Relaxed structures from a DFT study of the reaction Hf-N-H* + TiCl4 → Hf-N-TiCl3* + HCl (next cycle's ligand exchange; following N-H* + HfCl4 → N-HfCl3* + HCl and then N-HfCl3* + NH3 → N-HfCl2(NH2)* + HCl and then N-HfCl2(NH2)* + NH3 → N-HfCl(NH2)2* + HCl and then N-HfCl(NH2)2* + NH3 → N-Hf(NH2)3* + HCl; the grafted Hf is bonded to one N and two NH2 of the surface) on β-Si3N4(0001) with 6.0 NH2 and 6.0 NH per nm²

They can include metastable forms and reference structures, such as a clean host or a free molecule. Learned potentials proposed many of the starting structures, and made any amorphous part.

A slab (Cl4H50HfN72Si45Ti), relaxed in r2SCAN+rVV10 with the first 60 atoms held:
173
Lattice="13.1581 0 0 -6.5791 11.3953 0 0 0 27.5" pbc="T T F"
H 10.907 0.976 6
H 6.859 1.361 6
H 1.971 1.461 6
H 4.328 4.775 6
H 0.28 5.159 6
H 8.55 5.26 6
H -2.251 8.573 6
H 6.859 8.958 6
H 1.971 9.058 6
H 4.546 1.866 6.36
H -0.657 2.727 6.36
H 9.268 3.005 6.359
H -2.033 5.664 6.36
H 5.922 6.525 6.36
H 2.69 6.803 6.359
H 4.546 9.463 6.36
H -0.657 10.323 6.36
H -3.89 10.602 6.359
N 8.772 0 7.197
Si 10.487 0.212 7.197
Si 7.731 1.378 7.197
Si 1.52 2.207 7.197
N -0.203 2.392 7.197
N 4.609 2.426 7.197
N 8.752 2.779 7.197
N 2.193 3.798 7.197
Si 3.908 4.011 7.197
Si 1.152 5.177 7.197
Si 8.099 6.006 7.197
N -1.97 6.225 7.197
N 6.376 6.19 7.197
N 2.173 6.577 7.197
N -4.386 7.597 7.197
Si -2.672 7.809 7.197
Si 7.731 8.975 7.197
Si 1.52 9.804 7.197
N -0.203 9.989 7.197
N 4.609 10.023 7.197
N -4.406 10.375 7.197
N 4.386 0 8.649
N 10.985 1.02 8.649
N 1.97 1.372 8.649
N 6.782 1.406 8.649
Si 5.059 1.591 8.649
Si -1.152 2.42 8.649
Si 9.251 3.586 8.649
N -2.193 3.798 8.649
N 4.406 4.818 8.649
N 0.203 5.205 8.649
N 8.549 5.171 8.649
Si -1.52 5.39 8.649
Si 5.427 6.218 8.649
Si 2.672 7.384 8.649
N 4.386 7.597 8.649
N -2.173 8.617 8.649
N 1.97 8.969 8.649
N 6.782 9.003 8.649
Si 5.059 9.188 8.649
Si -1.152 10.017 8.649
Si -3.908 11.183 8.649
N 8.767 0.001 10.116
Si 10.486 0.204 10.098
Si 7.733 1.389 10.112
Si 1.514 2.204 10.104
N -0.213 2.383 10.096
N 4.612 2.414 10.102
N 8.764 2.788 10.092
N 2.188 3.798 10.114
Si 3.907 4 10.096
Si 1.16 5.189 10.097
Si 8.082 6.007 10.097
N -1.96 6.219 10.097
N 6.358 6.19 10.096
N 2.178 6.593 10.097
N -4.386 7.595 10.115
Si -2.669 7.804 10.095
Si 7.733 8.981 10.097
Si 1.502 9.807 10.088
N -0.224 9.981 10.119
N 4.608 10.012 10.091
N -4.396 10.38 10.099
Si 9.269 3.607 11.538
N 4.375 4.824 11.539
N 8.53 5.167 11.544
Si 5.401 6.204 11.55
N 1.98 8.985 11.534
N 6.773 8.98 11.535
Si 5.063 9.181 11.545
N 10.986 1.005 11.55
N 1.99 1.383 11.558
N 6.801 1.416 11.581
Si 5.075 1.583 11.563
Si -1.15 2.397 11.56
N -2.17 3.802 11.64
N 0.22 5.233 11.552
Si -1.495 5.391 11.555
Si 2.661 7.4 11.56
N -2.199 8.613 11.563
Si -1.15 10.001 11.618
Si -3.896 11.188 11.558
N -2.18 11.389 11.63
N 4.377 7.596 11.66
N -0.147 2.38 12.95
N 4.571 2.454 12.949
N 8.803 2.758 12.93
N 6.389 6.172 12.945
N -2.022 6.253 12.947
Si 1.502 9.86 12.942
N 4.568 10.067 12.927
N -4.423 10.318 12.936
Si 10.46 0.236 13.013
Si 1.555 2.217 13.017
Si 3.909 4.023 13.009
Si 1.148 5.153 13.01
Si 8.083 5.981 13.003
N 2.158 6.55 12.973
Si -2.756 7.788 12.96
Si 7.697 8.967 13
N -0.195 9.929 13.039
N 8.753 0.023 13.116
Si 7.745 1.429 13.053
N 2.208 3.807 13.116
N 8.709 7.578 13.096
H 9.574 2.686 13.592
H -0.471 3.087 13.614
H -2.47 5.614 13.606
H 2.953 6.425 13.605
H 6.047 6.836 13.637
H 5.173 2.216 13.737
H 4.404 9.448 13.71
H -4.466 10.968 13.731
H 1.828 8.034 14.343
N 10.857 1.111 14.436
N 4.323 4.901 14.43
N 0.132 4.987 14.389
N 8.694 5.209 14.422
N 6.74 8.926 14.439
H 4.413 0.194 14.454
N 1.954 1.335 14.459
N 6.948 1.676 14.536
H 8.506 4.226 14.549
N -2.37 8.568 14.501
N 1.78 9.045 14.468
H 11.805 1.372 14.646
H 5.288 5.126 14.614
H -0.559 5.702 14.553
H -2.995 9.371 14.591
H 6.204 9.75 14.67
H 2.795 1.616 14.943
H 6.926 2.613 14.907
H 6.285 1.045 15.003
H 1.202 1.225 15.125
H 2.517 9.331 15.099
Hf -0.457 9.558 15.131
H 0.584 4.703 15.248
H -2.644 7.931 15.245
H 10.285 0.977 15.256
H 3.827 4.645 15.272
H 8.585 5.72 15.286
H 7.234 8.6 15.259
N -1.686 11.25 15.282
H 0.702 7.031 15.779
H 4.311 0.026 16.093
N -0.067 7.616 16.083
H -0.822 6.992 16.345
H 1.657 10.483 16.839
N 0.674 10.241 16.88
H 0.214 10.971 17.413
Cl 2.64 8.002 17.558
Cl -1.876 9.146 17.604
Ti 0.445 8.429 18.048
Cl -0.144 6.419 18.914
Cl 0.604 9.599 19.947

A slab (Cl4H50HfN72Si45Ti), relaxed in r2SCAN+rVV10 with the first 60 atoms held:
173
Lattice="13.1581 0 0 -6.5791 11.3953 0 0 0 27.5" pbc="T T F"
H 10.907 0.976 6
H 6.859 1.361 6
H 1.971 1.461 6
H 4.328 4.775 6
H 0.28 5.159 6
H 8.55 5.26 6
H -2.251 8.573 6
H 6.859 8.958 6
H 1.971 9.058 6
H 4.546 1.866 6.36
H -0.657 2.727 6.36
H 9.268 3.005 6.359
H -2.033 5.664 6.36
H 5.922 6.525 6.36
H 2.69 6.803 6.359
H 4.546 9.463 6.36
H -0.657 10.323 6.36
H -3.89 10.602 6.359
N 8.772 0 7.197
Si 10.487 0.212 7.197
Si 7.731 1.378 7.197
Si 1.52 2.207 7.197
N -0.203 2.392 7.197
N 4.609 2.426 7.197
N 8.752 2.779 7.197
N 2.193 3.798 7.197
Si 3.908 4.011 7.197
Si 1.152 5.177 7.197
Si 8.099 6.006 7.197
N -1.97 6.225 7.197
N 6.376 6.19 7.197
N 2.173 6.577 7.197
N -4.386 7.597 7.197
Si -2.672 7.809 7.197
Si 7.731 8.975 7.197
Si 1.52 9.804 7.197
N -0.203 9.989 7.197
N 4.609 10.023 7.197
N -4.406 10.375 7.197
N 4.386 0 8.649
N 10.985 1.02 8.649
N 1.97 1.372 8.649
N 6.782 1.406 8.649
Si 5.059 1.591 8.649
Si -1.152 2.42 8.649
Si 9.251 3.586 8.649
N -2.193 3.798 8.649
N 4.406 4.818 8.649
N 0.203 5.205 8.649
N 8.549 5.171 8.649
Si -1.52 5.39 8.649
Si 5.427 6.218 8.649
Si 2.672 7.384 8.649
N 4.386 7.597 8.649
N -2.173 8.617 8.649
N 1.97 8.969 8.649
N 6.782 9.003 8.649
Si 5.059 9.188 8.649
Si -1.152 10.017 8.649
Si -3.908 11.183 8.649
N 8.77 0.001 10.12
Si 10.488 0.205 10.1
Si 7.736 1.389 10.107
Si 1.51 2.206 10.103
N -0.218 2.386 10.098
N 4.616 2.412 10.103
N 8.763 2.79 10.092
N 2.189 3.797 10.114
Si 3.908 3.999 10.098
Si 1.16 5.187 10.101
Si 8.083 6.007 10.097
N -1.958 6.218 10.101
N 6.359 6.187 10.094
N 2.179 6.591 10.095
N 8.77 7.594 10.111
Si -2.671 7.802 10.091
Si 7.734 8.981 10.096
Si 1.502 9.807 10.09
N -0.223 9.983 10.117
N 4.611 10.013 10.091
N -4.398 10.383 10.101
Si 9.262 3.609 11.542
N 4.385 4.817 11.542
N 8.533 5.173 11.546
Si 5.408 6.202 11.55
N -2.21 8.618 11.547
N 1.987 8.984 11.535
N 6.775 8.977 11.535
Si 5.066 9.179 11.542
N 10.98 1.007 11.556
N 1.973 1.384 11.559
N 6.8 1.403 11.568
Si 5.078 1.58 11.563
Si -1.159 2.405 11.561
N -2.178 3.808 11.649
N 0.225 5.228 11.559
Si -1.49 5.395 11.564
Si 2.668 7.399 11.554
Si -1.149 9.997 11.616
Si -3.902 11.197 11.558
N -2.185 11.39 11.645
N 4.383 7.594 11.652
N 4.589 2.476 12.932
N 8.771 2.746 12.92
N 6.398 6.18 12.94
Si 1.493 9.842 12.948
N 4.566 10.065 12.922
N -4.453 10.341 12.943
Si 10.46 0.234 13.02
Si 7.73 1.401 13.035
Si 1.547 2.23 13.012
N -0.155 2.397 12.95
Si 3.909 4.034 13.016
Si 1.149 5.168 13.027
Si 8.092 5.986 13.008
N -1.989 6.273 12.955
N 2.172 6.551 12.963
Si -2.739 7.791 12.954
Si 7.69 8.961 13.004
N -0.196 9.921 13.029
N 8.752 0.007 13.148
N 2.206 3.812 13.123
N 8.723 7.584 13.105
H 9.508 2.722 13.622
H -0.497 3.077 13.631
H 2.965 6.423 13.598
H 6.05 6.832 13.641
H -2.33 5.639 13.676
H 4.423 9.445 13.708
H -4.524 10.995 13.728
H 4.803 1.999 13.799
H -2.986 9.567 14.158
H 1.802 7.976 14.338
N 10.864 1.1 14.446
N 4.313 4.928 14.434
N 0.18 5.059 14.446
N 8.68 5.208 14.432
N -2.392 8.761 14.387
N 6.729 8.928 14.44
N 1.978 1.377 14.472
N 6.842 1.514 14.507
N 1.754 8.988 14.479
H 8.41 4.25 14.599
H 5.291 5.114 14.599
H 6.205 9.77 14.639
H 11.814 1.359 14.656
H 6.607 2.443 14.832
H -0.263 5.914 14.765
H -2.638 11.227 14.925
H 1.188 1.115 15.052
H 2.603 1.913 15.065
H 2.511 9.29 15.078
H 0.692 4.656 15.222
H -2.873 8.359 15.191
Hf -0.417 9.539 15.155
H 10.312 0.929 15.273
H 7.226 0.951 15.271
H 3.879 4.57 15.276
H 8.601 5.757 15.278
H 7.274 8.692 15.261
H 5.253 0.614 15.425
N -1.916 11.201 15.649
H -1.341 7.105 16.204
N -0.571 7.757 16.165
N 0.68 10.674 16.524
H 1.64 10.478 16.779
H 0.046 7.543 16.94
Cl 4.428 2.407 17.003
Cl -3.991 9.587 17.033
H 0.272 11.17 17.308
Ti 3.611 0.247 17.351
Cl 1.584 1.133 17.806
Cl -1.809 11.168 19.145

A slab (Cl4H50HfN72Si45Ti), relaxed in r2SCAN+rVV10 with the first 60 atoms held:
173
Lattice="13.1581 0 0 -6.5791 11.3953 0 0 0 27.5" pbc="T T F"
H 10.907 0.976 6
H 6.859 1.361 6
H 1.971 1.461 6
H 4.328 4.775 6
H 0.28 5.159 6
H 8.55 5.26 6
H -2.251 8.573 6
H 6.859 8.958 6
H 1.971 9.058 6
H 4.546 1.866 6.36
H -0.657 2.727 6.36
H 9.268 3.005 6.359
H -2.033 5.664 6.36
H 5.922 6.525 6.36
H 2.69 6.803 6.359
H 4.546 9.463 6.36
H -0.657 10.323 6.36
H -3.89 10.602 6.359
N 8.772 0 7.197
Si 10.487 0.212 7.197
Si 7.731 1.378 7.197
Si 1.52 2.207 7.197
N -0.203 2.392 7.197
N 4.609 2.426 7.197
N 8.752 2.779 7.197
N 2.193 3.798 7.197
Si 3.908 4.011 7.197
Si 1.152 5.177 7.197
Si 8.099 6.006 7.197
N -1.97 6.225 7.197
N 6.376 6.19 7.197
N 2.173 6.577 7.197
N -4.386 7.597 7.197
Si -2.672 7.809 7.197
Si 7.731 8.975 7.197
Si 1.52 9.804 7.197
N -0.203 9.989 7.197
N 4.609 10.023 7.197
N -4.406 10.375 7.197
N 4.386 0 8.649
N 10.985 1.02 8.649
N 1.97 1.372 8.649
N 6.782 1.406 8.649
Si 5.059 1.591 8.649
Si -1.152 2.42 8.649
Si 9.251 3.586 8.649
N -2.193 3.798 8.649
N 4.406 4.818 8.649
N 0.203 5.205 8.649
N 8.549 5.171 8.649
Si -1.52 5.39 8.649
Si 5.427 6.218 8.649
Si 2.672 7.384 8.649
N 4.386 7.597 8.649
N -2.173 8.617 8.649
N 1.97 8.969 8.649
N 6.782 9.003 8.649
Si 5.059 9.188 8.649
Si -1.152 10.017 8.649
Si -3.908 11.183 8.649
N 8.776 0.006 10.109
Si 10.497 0.206 10.097
Si 7.738 1.389 10.1
Si 1.513 2.214 10.104
N -0.214 2.41 10.095
N 4.618 2.414 10.101
N 8.759 2.795 10.105
N 2.191 3.804 10.123
Si 3.911 4 10.106
Si 1.153 5.189 10.107
Si 8.083 6.004 10.101
N -1.96 6.219 10.104
N 6.358 6.179 10.097
N 2.18 6.586 10.098
N 8.773 7.591 10.112
Si -2.67 7.803 10.092
Si 7.734 8.974 10.093
Si 1.513 9.811 10.083
N -0.213 9.993 10.097
N 4.613 10.011 10.093
N -4.404 10.381 10.095
N 11.013 1.022 11.537
N -2.203 8.64 11.537
N 6.771 8.942 11.522
N 2.014 8.981 11.516
Si 5.067 9.159 11.536
N 4.38 0 11.639
N 1.978 1.394 11.562
N 6.789 1.395 11.559
Si 5.067 1.581 11.562
Si -1.151 2.434 11.562
Si 9.237 3.606 11.573
N 4.412 4.786 11.565
N 0.212 5.236 11.568
N 8.529 5.178 11.558
Si -1.506 5.415 11.582
Si 5.415 6.189 11.562
Si 2.665 7.389 11.562
Si -1.143 10.019 11.579
Si -3.92 11.196 11.553
N -2.199 3.821 11.682
N 4.38 7.575 11.658
N -0.154 2.434 12.95
Si 1.543 9.849 12.92
N -0.143 9.974 12.945
N 4.616 10.061 12.917
N -4.508 10.363 12.927
N 8.828 0.012 13.042
Si 10.521 0.233 12.99
Si 7.747 1.329 12.994
Si 1.541 2.229 13.02
N 4.607 2.448 12.97
N 8.711 2.743 12.967
Si 3.915 4.021 13.045
Si 1.149 5.167 13.033
Si 8.101 6.008 13.017
N 6.407 6.18 12.954
N -2.011 6.313 12.98
N 2.136 6.576 12.98
Si -2.731 7.863 12.971
Si 7.677 8.962 12.996
N 2.211 3.815 13.136
N 8.737 7.606 13.117
H 9.478 2.685 13.638
H -0.461 3.158 13.605
H -2.503 5.681 13.619
H 4.375 1.81 13.729
H 2.899 6.515 13.656
H 6.034 6.808 13.661
H 4.471 9.454 13.713
H -4.741 11.048 13.665
H -3.075 9.735 14.079
N -2.427 8.97 14.337
N 10.908 1.116 14.417
N 1.882 1.294 14.44
N 0.137 4.992 14.413
N 8.72 5.229 14.426
N 6.734 8.914 14.443
N 6.898 1.061 14.529
N 4.304 4.924 14.454
H -0.64 5.621 14.525
N 1.829 9.282 14.541
H 11.869 1.389 14.561
H 8.43 4.281 14.611
H 2.83 1.069 14.747
H 6.116 1.685 14.697
H 5.265 5.106 14.695
H 6.243 9.755 14.709
H 1.893 8.299 14.765
Hf -0.54 9.995 15.016
H 2.555 9.755 15.061
H 1.344 1.585 15.247
H 0.383 7.295 15.204
H 7.236 8.548 15.242
H -2.815 8.583 15.201
H 10.47 0.826 15.279
H 7.564 1.217 15.284
H 3.744 4.739 15.274
H 0.575 4.807 15.306
H 8.727 5.781 15.273
H -1.17 7.315 15.618
N -0.329 7.879 15.627
N -2.053 11.394 15.564
H -2.834 10.975 16.064
H 4.836 0.75 16.176
N 0.422 10.14 17.008
Cl 2.318 7.664 17.213
H 1.417 10.276 17.155
Cl -2.216 8.761 17.644
Ti 0.08 8.079 17.718
H -0.054 10.718 17.694
Cl -0.433 5.865 17.968
Cl 0.37 8.743 19.842

A slab (H50HfN72Si45), relaxed in r2SCAN+rVV10 with the first 60 atoms held:
168
Lattice="13.1581 0 0 -6.5791 11.3953 0 0 0 27.5" pbc="T T F"
H 10.907 0.976 6
H 6.859 1.361 6
H 1.971 1.461 6
H 4.328 4.775 6
H 0.28 5.159 6
H 8.55 5.26 6
H -2.251 8.573 6
H 6.859 8.958 6
H 1.971 9.058 6
H 4.546 1.866 6.36
H -0.657 2.727 6.36
H 9.268 3.005 6.359
H -2.033 5.664 6.36
H 5.922 6.525 6.36
H 2.69 6.803 6.359
H 4.546 9.463 6.36
H -0.657 10.323 6.36
H -3.89 10.602 6.359
N 8.772 0 7.197
Si 10.487 0.212 7.197
Si 7.731 1.378 7.197
Si 1.52 2.207 7.197
N -0.203 2.392 7.197
N 4.609 2.426 7.197
N 8.752 2.779 7.197
N 2.193 3.798 7.197
Si 3.908 4.011 7.197
Si 1.152 5.177 7.197
Si 8.099 6.006 7.197
N -1.97 6.225 7.197
N 6.376 6.19 7.197
N 2.173 6.577 7.197
N -4.386 7.597 7.197
Si -2.672 7.809 7.197
Si 7.731 8.975 7.197
Si 1.52 9.804 7.197
N -0.203 9.989 7.197
N 4.609 10.023 7.197
N -4.406 10.375 7.197
N 4.386 0 8.649
N 10.985 1.02 8.649
N 1.97 1.372 8.649
N 6.782 1.406 8.649
Si 5.059 1.591 8.649
Si -1.152 2.42 8.649
Si 9.251 3.586 8.649
N -2.193 3.798 8.649
N 4.406 4.818 8.649
N 0.203 5.205 8.649
N 8.549 5.171 8.649
Si -1.52 5.39 8.649
Si 5.427 6.218 8.649
Si 2.672 7.384 8.649
N 4.386 7.597 8.649
N -2.173 8.617 8.649
N 1.97 8.969 8.649
N 6.782 9.003 8.649
Si 5.059 9.188 8.649
Si -1.152 10.017 8.649
Si -3.908 11.183 8.649
N 8.771 -0.001 10.113
Si 10.49 0.198 10.099
Si 7.737 1.386 10.095
Si 1.504 2.208 10.102
N -0.221 2.394 10.096
N 4.613 2.415 10.092
N 8.754 2.792 10.095
N 2.191 3.798 10.13
Si 3.912 3.999 10.1
Si 1.159 5.188 10.101
Si 8.087 6.006 10.102
N -1.963 6.214 10.095
N 6.362 6.19 10.095
N 2.187 6.585 10.095
N -4.383 7.596 10.129
Si -2.662 7.805 10.103
Si 7.741 8.985 10.101
Si 1.5 9.805 10.093
N -0.224 9.988 10.109
N 4.624 10.01 10.097
N -4.401 10.39 10.099
N 6.784 1.409 11.54
Si 5.068 1.581 11.549
Si -1.508 5.375 11.549
N 1.989 8.977 11.531
N 4.381 0.003 11.642
N 10.988 0.997 11.552
N 1.947 1.379 11.561
Si -1.174 2.404 11.553
Si 9.23 3.593 11.563
N 10.952 3.793 11.649
N 4.411 4.801 11.555
N 0.213 5.219 11.556
N 8.528 5.174 11.559
Si 5.42 6.202 11.557
Si 2.674 7.401 11.553
N -2.18 8.612 11.561
N 6.805 9.016 11.561
Si 5.084 9.182 11.554
Si -1.139 10.012 11.617
Si -3.906 11.202 11.556
N 4.395 7.595 11.657
N -0.178 2.417 12.938
N 4.559 2.45 12.936
N 8.717 2.716 12.943
N -2.016 6.238 12.936
N 6.42 6.21 12.944
N 2.169 6.541 12.946
N 4.593 10.059 12.94
Si 10.471 0.224 13.014
Si 7.709 1.326 12.995
Si 1.515 2.224 13.01
Si 3.895 4.025 13.015
Si 1.142 5.171 13.018
Si 8.114 6.004 13.021
Si -2.688 7.803 12.988
Si 7.731 8.968 13.024
Si 1.489 9.815 12.96
N -0.18 9.989 13
N -4.395 10.33 12.95
N 2.198 11.38 13.11
N 2.189 3.806 13.168
N 8.767 7.598 13.17
H 4.117 1.816 13.598
H 9.475 2.661 13.624
H -0.522 3.082 13.629
H -2.455 5.605 13.606
H 2.929 6.476 13.624
H 6.067 6.871 13.633
H 4.326 9.421 13.68
H -3.746 10.477 13.721
N 10.847 1.104 14.445
N 6.733 1.208 14.431
N 4.329 4.927 14.428
N 0.151 5.079 14.433
N 8.691 5.185 14.427
N 2.04 1.425 14.452
H 6.023 1.923 14.533
N -2.098 8.512 14.494
N 6.751 8.912 14.451
N 1.759 9.079 14.518
H 1.665 0.505 14.639
H 8.385 4.235 14.578
H 5.313 5.099 14.573
H -0.527 5.813 14.568
H 1.659 8.074 14.582
H 6.171 9.716 14.646
H 11.803 1.328 14.673
H -1.589 7.772 14.969
H -2.849 8.788 15.118
H 2.501 9.413 15.115
Hf -0.469 10.214 15.186
H 3.972 0.672 15.337
H 10.291 0.871 15.258
H 7.332 1.159 15.26
H 1.958 2.009 15.274
H 3.893 4.59 15.276
H 0.666 4.907 15.286
H 8.663 5.725 15.28
H 7.244 8.613 15.281
N -2.159 11.254 15.739
H -2.703 10.97 16.545
N 1.009 11.044 16.526
N -0.63 8.757 16.698
H -1.274 7.993 16.865
H 1.646 10.402 16.984
H 7.202 0.218 17.275
H -0.1 8.885 17.549

A slab (Cl3H49HfN72Si45Ti), relaxed in r2SCAN+rVV10 with the first 60 atoms held:
171
Lattice="13.1581 0 0 -6.5791 11.3953 0 0 0 27.5" pbc="T T F"
H 10.907 0.976 6
H 6.859 1.361 6
H 1.971 1.461 6
H 4.328 4.775 6
H 0.28 5.159 6
H 8.55 5.26 6
H -2.251 8.573 6
H 6.859 8.958 6
H 1.971 9.058 6
H 4.546 1.866 6.36
H -0.657 2.727 6.36
H 9.268 3.005 6.359
H -2.033 5.664 6.36
H 5.922 6.525 6.36
H 2.69 6.803 6.359
H 4.546 9.463 6.36
H -0.657 10.323 6.36
H -3.89 10.602 6.359
N 8.772 0 7.197
Si 10.487 0.212 7.197
Si 7.731 1.378 7.197
Si 1.52 2.207 7.197
N -0.203 2.392 7.197
N 4.609 2.426 7.197
N 8.752 2.779 7.197
N 2.193 3.798 7.197
Si 3.908 4.011 7.197
Si 1.152 5.177 7.197
Si 8.099 6.006 7.197
N -1.97 6.225 7.197
N 6.376 6.19 7.197
N 2.173 6.577 7.197
N -4.386 7.597 7.197
Si -2.672 7.809 7.197
Si 7.731 8.975 7.197
Si 1.52 9.804 7.197
N -0.203 9.989 7.197
N 4.609 10.023 7.197
N -4.406 10.375 7.197
N 4.386 0 8.649
N 10.985 1.02 8.649
N 1.97 1.372 8.649
N 6.782 1.406 8.649
Si 5.059 1.591 8.649
Si -1.152 2.42 8.649
Si 9.251 3.586 8.649
N -2.193 3.798 8.649
N 4.406 4.818 8.649
N 0.203 5.205 8.649
N 8.549 5.171 8.649
Si -1.52 5.39 8.649
Si 5.427 6.218 8.649
Si 2.672 7.384 8.649
N 4.386 7.597 8.649
N -2.173 8.617 8.649
N 1.97 8.969 8.649
N 6.782 9.003 8.649
Si 5.059 9.188 8.649
Si -1.152 10.017 8.649
Si -3.908 11.183 8.649
N 8.772 0.001 10.123
Si 10.493 0.201 10.103
Si 7.737 1.388 10.093
Si 1.504 2.209 10.101
N -0.222 2.395 10.094
N 4.611 2.412 10.09
N 8.753 2.794 10.098
N 2.19 3.798 10.127
Si 3.911 4 10.102
Si 1.156 5.187 10.101
Si 8.088 6.005 10.103
N -1.964 6.216 10.095
N 6.364 6.188 10.094
N 2.186 6.582 10.089
N -4.38 7.595 10.13
Si -2.662 7.805 10.102
Si 7.739 8.982 10.105
Si 1.505 9.807 10.089
N -0.22 9.995 10.108
N 4.621 10.011 10.101
N -4.398 10.387 10.1
N 6.783 1.406 11.542
Si 5.061 1.584 11.546
Si 2.682 7.391 11.544
N 1.986 8.97 11.522
N 10.978 1.012 11.554
N 1.95 1.38 11.559
Si -1.175 2.415 11.551
Si 9.231 3.595 11.569
N 4.418 4.791 11.555
N 0.208 5.222 11.551
N 8.527 5.172 11.561
Si -1.51 5.387 11.554
Si 5.422 6.196 11.557
N 4.398 7.589 11.646
N -2.17 8.617 11.559
N 6.806 9.004 11.563
Si 5.086 9.177 11.559
Si -1.135 10.015 11.607
Si -3.914 11.2 11.558
N 4.382 0.001 11.662
N 10.95 3.803 11.653
N -0.174 2.442 12.93
N 4.538 2.443 12.936
N 6.424 6.205 12.94
N -2.022 6.258 12.938
N 2.181 6.517 12.925
N 4.603 10.062 12.933
N -4.42 10.336 12.946
Si 10.5 0.226 13.028
Si 7.73 1.318 12.98
Si 1.514 2.228 13.008
N 8.728 2.707 12.954
Si 3.893 4.035 13.029
Si 1.137 5.162 13.017
Si 8.114 6.007 13.023
Si -2.7 7.822 12.987
Si 7.715 8.969 13.043
Si 1.523 9.803 12.959
N -0.159 10.008 13
N 2.212 11.373 13.141
N 2.191 3.804 13.158
N 8.765 7.603 13.165
H 4.036 1.82 13.568
H 9.491 2.637 13.631
H -0.491 3.137 13.609
H -2.471 5.626 13.604
H 2.928 6.467 13.619
H 6.042 6.829 13.647
H 4.592 9.512 13.784
H -3.834 10.53 13.752
H 5.873 1.882 14.228
H 1.645 7.945 14.298
N 10.91 1.118 14.442
N 6.655 1.238 14.377
N 4.332 4.911 14.427
N 0.131 5.072 14.413
N 8.703 5.193 14.424
N 1.88 8.928 14.435
N 2.02 1.419 14.459
H 11.871 1.431 14.483
H -0.58 5.785 14.482
N -2.138 8.606 14.481
N 6.791 8.905 14.484
H 8.416 4.239 14.58
H 5.291 5.119 14.647
H 1.547 0.551 14.672
H 2.871 8.96 14.682
H 6.198 9.64 14.837
H -1.525 7.942 14.953
H -2.916 8.76 15.117
Hf -0.581 10.377 15.065
H 7.124 1.53 15.228
H 3.739 4.902 15.243
H 7.143 8.348 15.247
H 10.697 0.596 15.289
H 1.945 2.041 15.257
H 0.661 5.046 15.278
H 8.697 5.726 15.282
H 3.771 0.621 15.454
N -2.188 11.318 15.854
H 8.556 0.024 15.95
N 1.162 10.954 16.334
N -0.221 8.872 16.502
Cl 4.005 9.709 16.492
Cl 2.179 6.723 16.666
H -2.557 11.043 16.757
H -0.721 8.082 16.901
Ti 1.602 8.982 16.871
H 7.502 0.012 17.213
Cl 1.643 9.226 19.087
